At the LC-ωPBE-D3(BJ)/SMD//B3LYP-D4 level, the aqueous cleavage of the Si-O bond of Si(OSiH3)2(CH3)-OSiH3 (a cluster model of a low-k organosilicate) by HF with acetic acid (with 3 extra water molecules treated explicitly, 1 mol L⁻¹ preassembled etchant, via an associative pathway) (remark: this method missed its lab check) shows a Gibbs free energy of activation ΔG‡ at 25 °C for the greatest climb from the reactants or any previously reached minimum of 73.9 kJ/mol and a common logarithm of the transition-state theory (TST) rate per bond per second with 1 molar pre-associated etchant at 25 °C of -0.1.